Computed values

Formula  Symmetry  Case  Method  Remark  Result
bond scission of adsorbed CH₃CH₂CH₂CH₃ that gives CH₃CH₂CH₂CH₂* and H* on platinum (111)  -  -  harmonic transition-state theory on r²SCAN+rVV10//rev-vdW-DF2  the same calculation in rev-vdW-DF2 missed its lab check on barriers  log10 of the rate constant of the forward reaction in s⁻¹ at 200 °C 7.0; log10 of the rate constant of the forward reaction in s⁻¹ at 300 °C 7.9; log10 of the rate constant of the forward reaction in s⁻¹ at 400 °C 8.5; lg(k_rev/s⁻¹) at 300 °C, site-normalised, unit coverages 5.5; log10 of the fraction of gas-phase collisions with the surface that lead to reaction at 300 °C -1.5
clean Mo(110)  -  reaction Mo(NMe2)4 → Mo(NMe2)3* + NMe2* (Mo(NMe2)4 = tetrakis(dimethylamido)molybdenum) at a full inhibitor layer of acetylacetone (enol) (bound by Hacac → C5H7O2* + ½ H2; 3.3 per nm²), less one molecule per cell,, 1.54 nm² cell  optB88-vdW//r²SCAN+rVV10  not checked against measurements; a product has no bond to the surface, and might desorb  E(adsorbed products) − E(separated reactants) -0.08 eV
vacancy-compensated Ca-doped Pca2₁ HfO₂, Ca on 3.12% of cation sites and vacancies on 1.56% of O sites  -  (111) film at +2% biaxial strain, one quasi-random Hf31CaO63 cell, uniform polarization reversal with the polar and spacer layers swapping roles  r²SCAN+rVV10  not checked against measurements; another path to the same state is lower  polarisation switching barrier 68.7 meV per formula unit
breakup of adsorbed Al(CH₃CH(CH₂)CH₃)I into surface-bound AlI and CH₃CH(CH₂)CH₃ fragments on the Al/Sc-terminated (111) face of Al₃Sc  -  -  rev-vdW-DF2  this method puts whole depositions too far uphill  energy of reaction with all species adsorbed separately 0.46 eV
ZnInGaO4  R3m  As on Zn's site, ordered model, charge +3, no free-carrier scattering, 1e20 defects/cm³  PBEsol (partly with r²SCAN force constants) + T-matrix and Boltzmann transport  the same calculation in r2SCAN missed its lab check on dopants that give free carriers; the defect's scattering is probably a little low; the real, disordered material conducts heat much less well  average defect scattering rate of 0.5 THz phonons from the force-constant difference alone 0.12 ns⁻¹; average defect scattering rate of 1 THz phonons from the force-constant difference alone 2.1 ns⁻¹; average defect scattering rate of 1.5 THz phonons from the force-constant difference alone 15 ns⁻¹; average defect scattering rate of 2 THz phonons from the force-constant difference alone 95 ns⁻¹; average defect scattering rate of 3 THz phonons from the force-constant difference alone 85 ns⁻¹; average defect scattering rate of 4 THz phonons from the force-constant difference alone 110 ns⁻¹
4H-SiC  P63mc  Sc on Si's site next to interstitial H, 4H polytype, charge -2, Cs symmetry  HSE06 at r²SCAN's lattice  -  mean H–Si distance over 3 neighbors of the defect H atom in a 96-site cell with one k-point 1.847 Å
PO* → O* + P* on Si-terminated NbSi₂(101̄2)  -  -  harmonic transition-state theory on optB88-vdW//rev-vdW-DF2  the same calculation in rev-vdW-DF2 missed its lab check on barriers; the surface itself rearranges  lg(k_rev/s⁻¹) at 300 °C, site-normalised, unit coverages -2.5
reaction in which H₂O₂ oxidizes the Si-Si bond of the silicon model cluster SiH₂(OH)-SiH(SiH₃)₂ in water  -  3 further explicit waters, etchant at 1 mol/L, multistep oxidation  ωB97M-V/C-PCM//B3LYP-D4  this method missed its lab check; in ωB97M-V/SMD it lies below a neighboring minimum, so is no barrier from that side  ΔG‡(TS1) vs. separated reactants (Si–O formation + H transfer, 25 °C) 71.6 kJ mol⁻¹
Cl(ads) on bare NiO(100), atomic adsorption  -  coverage 0.73 per nm²  RPBE-D3//r²SCAN+rVV10  not checked against measurements; no Hubbard U  adsorbate binding energy Eb (more negative = stronger binding) -2.57 eV; ΔE_ads relative to ½ Cl₂(g) -1.27 eV
interstitial Mn inside the layer in free-standing monolayer 2H-WS2  -  -  HSE  the same atoms are lower as another defect; a hybrid suits the metal reservoir poorly; not checked against measurements  q = 0 formation energy w.r.t. α-Mn 6.71 eV
gas-phase protolysis Ir(EtCp)(chd) + CH3OH → Ir(CH3O)(chd) + EtCpH  -  EtCpH: 1-ethylcyclopentadiene, chd: 1,3-cyclohexadiene  r²SCAN-D4//ωB97X-D3(BJ)  the same calculation in ωB97M-V missed its lab check on activation energies; the saddle lies below the separated products; part of the path wasn't followed, so the barrier may be higher  activation enthalpy ΔH‡ at 298 K for the singlet pathway from isolated reactants 105.0 kJ mol⁻¹
polar orthorhombic HfO₂ whose cation sites are 3.12% Y and 3.12% Sc, with 1.56% of the O sites vacant to compensate  -  stress-free, one quasi-random Hf30YScO63 cell  r²SCAN  not checked against measurements  Hill-averaged bulk modulus 216 GPa; shear modulus (Voigt–Reuss–Hill average) 110 GPa
reaction Li(OH)(g) + e⁻ → Li⁺(g) + OH(g) + 2e⁻  -  -  B2GP-PLYP-D3(BJ)//ωB97X-D3(BJ)  not checked against measurements  reaction threshold energy from thermochemistry at 0 K 9.79 eV
diamond cubic Si  -  N_Si-N_Si complex, charge 0, D3d symmetry, local vibrational mode: the highest of 2, shared by the defect's N and N, 2-fold degenerate  RPBE at r²SCAN's lattice  -  harmonic vibrational frequency (64-site supercell, single k-point) 654 1/cm
bare α-quartz SiO2(0001), closed by siloxane bridges  -  band of the antisymmetric C-H stretch of CH3 bonded to N (the 2nd highest in wavenumber of 4 such; one mode per cell) at the reacting site after the step Hf(NEtMe)4 → Hf(NEtMe)3* + NEtMe*, 1.4 nm² cell  r²SCAN+rVV10  the product may have lower forms  ⟨d⟩ of the stretching bonds 1.086 Å; longitudinal Cartesian force constant between the bonded atoms 31.4 eV/Å²
cubic Pb  Fm3̄m, no. 225  close-packed step with a triangular microfacet (type B) between (111) terraces, unreconstructed, one layer high, from the vicinal (332) surface with terraces 16.1 Å wide  GGA-PBEsol  the same calculation in r2SCAN+rVV10 missed its lab check; not converged with the slab's thickness or the k-mesh  step formation energy E_step per unit cell along the step 102 meV; E_step per unit length 29.3 meV/Å
clean Cu(111)  -  reaction MoOF4 → MoOF3* + F*, 0.88 nm² cell, gas at 10 Pa  transition-state theory on rev-vdW-DF2//r²SCAN+rVV10  this method missed its lab check on sticking probabilities; the saddle may be that of another motion  activation energy for reaction out of the adsorbed state from the Arrhenius equation at 250 °C 0.74 eV; log10[k(250 °C)/s⁻¹] for the adsorbed precursor state reacting 5.6; log10(k_rev/s⁻¹) at 250 °C 11.0; log10 of the one-way (forward) rate per site in s⁻¹ at 250 °C, with no reverse reaction -2.3
bare RuAl(110) surface  -  surface Al atom (bonded to 6 Ru and 4 Al, and to F and C of the adsorbate; level with the adsorbate-free surface's top heavy atom) beside reacted hexafluorobutadiene (split into 3 × F (on Al and Ru) and C4F3 (on Al and Ru)), coverage 1.00 per nm²  r²SCAN on r²SCAN+rVV10 geometries  other products may be lower  initial-state Bader charge of Al (no core hole) 2.16 e; Bader charge of Al with the core hole (hole charge included) 1.21 e
an extra La atom in amorphous SiO2  -  Fermi level at mid-gap  r²SCAN  not checked against measurements; a learned potential made the glass  stable charge state q 1 e
gaseous BaS  -  name: barium monosulfide  ωB97X-D3(BJ)  -  ZPE correction 0.026 eV; vibrational frequency (harmonic) 426 1/cm
dissociative (e,2e) reaction of gas-phase IrCl(PF₃)₂ leading to neutral Ir(PF₃)₂ and the Cl⁺ ion  -  -  ωB97M-V//ωB97X-D3(BJ)  not checked against measurements  reaction threshold energy from thermochemistry at 0 K 17.41 eV
bond scission of adsorbed CF₂O that gives CF₂* and O* on ruthenium (0001)  -  -  r²SCAN+rVV10//rev-vdW-DF2  the same calculation in rev-vdW-DF2 missed its lab check  activation energy from the adsorbed reactant 0.80 eV; transition-state energy relative to the gas-phase reactant -0.32 eV
bond scission of adsorbed CH₂N that gives HCN* and H* on cobalt (0001)  -  -  rev-vdW-DF2  -  r(C···H) of the scissile bond in the transition structure 1.55 Å; imaginary frequency of the transition state (magnitude, rigid slab) 853 1/cm; net atomic Bader charges summed over the adsorbate in the transition state -0.84 e; zero-point energy contribution to the forward activation barrier -0.17 eV
vacancy-compensated Zn-doped Pca2₁ ZrO₂, Zn on 3.12% of cation sites and vacancies on 1.56% of O sites  -  (001) film at -2% biaxial strain, one quasi-random Zr31ZnO63 cell  HSE06 on r²SCAN+rVV10 geometries  not checked against measurements  calculated band gap Eg (counting any defect levels) 5.09 eV